| formula | space group | theory | result | measured |
|---|---|---|---|---|
| Ag2Cu3Al5 | C2/m, No. 12 | PBE | density 5.780 g/cm³; mean distance to the nearest neighbour 2.519 Å; lattice constant a 12.24 Å; lattice constant b 4.165 Å; lattice constant c 7.364 Å; β of the conventional cell 124.1 ° | - |
| AlGa3Te2SeS | P3m1, No. 156 | PBE+D3(BJ) | density 4.708 g/cm³; mean distance to the nearest neighbour 2.508 Å; lattice constant a 3.888 Å; lattice constant c 16.23 Å; mean distance from Ga to its 4 nearest neighbours 2.511 Å; mean distance from Al to its 4 nearest neighbours 2.589 Å | - |
| Sr2HfZrO6 | C2/m | PBE | density 6.392 g/cm³; mean distance to the nearest neighbour 2.179 Å; lattice constant a 10.08 Å; lattice constant b 5.846 Å; lattice constant c 5.855 Å; β of the conventional cell 125.5 ° | - |
| chalcopyrite ZnGeP2 | I-42d, No. 122 | r²SCAN | density 4.178 g/cm³; mean distance to the nearest neighbour 2.339 Å; lattice constant a 5.444 Å; lattice constant c 10.72 Å; mean distance from P to its 4 nearest neighbours 2.346 Å | density 4.17 g/cm³ (chalcopyrite), a = 5.465 Å |
| In2GaSn3 | I-4m2, No. 119 | PBE | density 6.738 g/cm³; mean distance to the nearest neighbour 2.997 Å; lattice constant a 5.816 Å; lattice constant c 9.554 Å; mean distance from Ga to its 6 nearest neighbours 3.037 Å; mean distance from In to its 6 nearest neighbours 3.090 Å | - |
| DyNbO4 | P2/c, No. 13 | PBEsol | density 7.316 g/cm³; mean distance to the nearest neighbour 1.969 Å; lattice constant a 5.100 Å; lattice constant b 5.404 Å; lattice constant c 5.293 Å; β of the conventional cell 96.30 ° | - |
| Ti2S3Te | P3m1, No. 156 | PBE+D3(BJ) | density 4.436 g/cm³; mean distance to the nearest neighbour 2.482 Å; lattice constant a 3.364 Å; lattice constant c 12.21 Å; mean distance from S to its 3 nearest neighbours 2.422 Å | - |
| Ta2TiVSi8 | Cm, No. 8 | PBEsol | density 6.741 g/cm³; mean distance to the nearest neighbour 2.478 Å; lattice constant a 15.29 Å; lattice constant b 3.502 Å; lattice constant c 7.125 Å; β of the conventional cell 117.7 ° | - |
| MnTaO4 | C2/m, No. 12 | PBE | density 6.328 g/cm³; mean distance to the nearest neighbour 1.894 Å; lattice constant a 13.20 Å; lattice constant b 3.858 Å; lattice constant c 6.550 Å; β of the conventional cell 109.3 ° | - |
| Zn2SnGeO6 | R3, No. 146 | PBE | density 6.276 g/cm³; mean distance to the nearest neighbour 1.972 Å; lattice constant a 5.215 Å; lattice constant c 14.09 Å; mean distance from Ge to its 6 nearest neighbours 1.948 Å; mean distance from Sn to its 6 nearest neighbours 2.086 Å | - |
| Cs2PdHgI3Cl3 | Fmm2, No. 42 | PBE | density 4.477 g/cm³; mean distance to the nearest neighbour 2.779 Å; lattice constant a 11.21 Å; lattice constant b 12.03 Å; lattice constant c 11.67 Å; mean distance from Cl to its nearest neighbour 2.356 Å | - |
| Ta3NbC4 | Pm-3m | PBEsol | density 12.93 g/cm³; mean distance to the nearest neighbour 2.222 Å; lattice constant a 4.444 Å; mean distance from Ta to its 6 nearest neighbours 2.222 Å; mean distance from Nb to its 6 nearest neighbours 2.222 Å | - |
| Na3LiCl4 | Pm-3m, No. 221 | PBE | density 2.059 g/cm³; mean distance to the nearest neighbour 2.800 Å; lattice constant a 5.599 Å; mean distance from Na to its 6 nearest neighbours 2.800 Å; mean distance from Li to its 6 nearest neighbours 2.800 Å | - |
| FePdSn4 | I422, No. 97 | PBEsol | density 9.127 g/cm³; mean distance to the nearest neighbour 2.787 Å; lattice constant a 6.450 Å; lattice constant c 5.571 Å; mean distance from Sn to its 15 nearest neighbours 3.210 Å | - |
| K2PbO3 | Cmcm, No. 63 | PBEsol | density 4.974 g/cm³; mean distance to the nearest neighbour 2.253 Å; lattice constant a 10.45 Å; lattice constant b 7.117 Å; lattice constant c 5.989 Å; mean distance from K to its 5 nearest neighbours 2.791 Å | - |
| MgSnZn4O6 | Cm, No. 8 | PBE | density 5.220 g/cm³; mean distance to the nearest neighbour 2.005 Å; lattice constant a 12.29 Å; lattice constant b 3.362 Å; lattice constant c 8.114 Å; β of the conventional cell 108.2 ° | - |
| B4AlSb3As2 | Imm2, No. 44 | PBE | density 5.267 g/cm³; mean distance to the nearest neighbour 2.205 Å; lattice constant a 3.688 Å; lattice constant b 18.84 Å; lattice constant c 5.313 Å; mean distance from Sb to its 3 nearest neighbours 2.327 Å | - |
| InAl3O6 | R3, No. 146 | LDA | density 5.234 g/cm³; mean distance to the nearest neighbour 1.885 Å; lattice constant a 4.927 Å; lattice constant c 13.21 Å; mean distance from Al to its 6 nearest neighbours 1.920 Å | - |
| ScGa3O6 | R3, No. 146 | PBE | density 5.496 g/cm³; mean distance to the nearest neighbour 1.967 Å; lattice constant a 5.142 Å; lattice constant c 13.86 Å; mean distance from Ga to its 6 nearest neighbours 2.041 Å | - |
| Be3Zn3Se3TeS2 | P31m, No. 157 | PBEsol | density 4.653 g/cm³; mean distance to the nearest neighbour 2.240 Å; lattice constant a 6.556 Å; lattice constant c 6.250 Å; mean distance from Te to its 4 nearest neighbours 2.516 Å; mean distance from S to its 4 nearest neighbours 2.246 Å | - |
| L12 PtAu3 | - | PBEsol | density 19.54 g/cm³; mean distance to the nearest neighbour 2.869 Å; lattice constant a 4.058 Å; mean distance from Pt to its 12 nearest neighbours 2.869 Å; mean distance from Au to its 12 nearest neighbours 2.869 Å | - |
| Al4InGaN6 | Cm, No. 8 | PBEsol | density 4.600 g/cm³; mean distance to the nearest neighbour 1.913 Å; lattice constant a 5.522 Å; lattice constant b 9.575 Å; lattice constant c 5.141 Å; β of the conventional cell 90.06 ° | - |
| Bi2SbAsSeTe5 | Pm, No. 6 | PBE+D3(BJ) | density 7.181 g/cm³; mean distance to the nearest neighbour 2.951 Å; lattice constant a 7.320 Å; lattice constant b 4.223 Å; lattice constant c 10.24 Å; β of the conventional cell 103.4 ° | - |
| Ni8Al4BiSb3 | Cm, No. 8 | LDA | density 8.421 g/cm³; mean distance to the nearest neighbour 2.443 Å; lattice constant a 10.37 Å; lattice constant b 7.693 Å; lattice constant c 7.690 Å; β of the conventional cell 132.2 ° | - |